Simulation summary

compound  system  functional  remark  result
atomic S on the Al-terminated θ-CuAl2(001) surface  1.4 S atoms/nm², most stable site  rev-vdW-DF2  -  vibrational wavenumber of S in the frozen host (lowest of its three modes) 170 cm-1; second lowest of the three S normal-mode frequencies in a rigid host 220 cm-1; highest of the three S normal-mode frequencies in a rigid host 291 cm-1
S absorbed interstitially just under the (111) surface of Rh  1.8 S atoms/nm², lowest-energy site 2.15–4.3 Å below the surface  rev-vdW-DF2  -  vibrational wavenumber of S in the frozen host (lowest of its three modes) 440 cm-1; second lowest of the three S normal-mode frequencies in a rigid host 440 cm-1; highest of the three S normal-mode frequencies in a rigid host 484 cm-1
S_ad on RuAl(100) (Al termination)  S coverage 1.4 atoms/nm², lowest-energy site  rev-vdW-DF2  -  vibrational wavenumber of S in the frozen host (lowest of its three modes) 83 cm-1; second lowest of the three S normal-mode frequencies in a rigid host 89 cm-1; highest of the three S normal-mode frequencies in a rigid host 217 cm-1
transition state for S penetration into the Al(111) surface  between the most favorable on-surface site and the most favorable site in the first 2.15 Å below the surface, 2.0 S atoms/nm²  rev-vdW-DF2  -  lower of the two S vibrational frequencies perpendicular to the path (host atoms fixed) 132 cm-1; vibrational wavenumber of S in the frozen host (upper of two modes normal to the path) 242 cm-1
subsurface interstitial S under the Al/Ni-terminated NiAl(110) surface  1.4 S atoms/nm², most stable site 2.15 to 4.3 Å deep  rev-vdW-DF2  a whole plane shifted sideways, so it may depend on the slab's size; metastable, as a structure with a displaced host atom lies lower  vibrational wavenumber of S in the frozen host (lowest of its three modes) 258 cm-1; second lowest of the three S normal-mode frequencies in a rigid host 341 cm-1; highest of the three S normal-mode frequencies in a rigid host 378 cm-1
subsurface S_i beneath Ni/Si-terminated NiSi(111)  axes b < a < c, 1.3 S atoms/nm², most stable site 2.15 to 4.3 Å deep  rev-vdW-DF2  a host atom moved far off its site; metastable, as a structure with a displaced host atom lies over 1 eV lower  vibrational wavenumber of S in the frozen host (lowest of its three modes) 194 cm-1; second lowest of the three S normal-mode frequencies in a rigid host 326 cm-1; highest of the three S normal-mode frequencies in a rigid host 422 cm-1
S_ad on Al3Sc(111) (mixed Al/Sc termination)  S coverage 1.1 atoms/nm², lowest-energy site  rev-vdW-DF2  -  vibrational wavenumber of S in the frozen host (lowest of its three modes) 194 cm-1; second lowest of the three S normal-mode frequencies in a rigid host 199 cm-1; highest of the three S normal-mode frequencies in a rigid host 295 cm-1
the transition state for diffusion of S into the Ir(111) surface  1.7 S atoms/nm², between its most stable site on the surface and that up to 2.15 Å deep  rev-vdW-DF2  -  lower of the two S vibrational frequencies perpendicular to the path (host atoms fixed) 248 cm-1; vibrational wavenumber of S in the frozen host (upper of two modes normal to the path) 412 cm-1